formula	symmetry	theory	lattice constant a [Å]	lattice constant c [Å]	density [g/cm³]	mean distance to the nearest neighbour [Å]
TaZrC2	No. 166	r2SCAN meta-GGA	3.230	15.91	10.26	2.267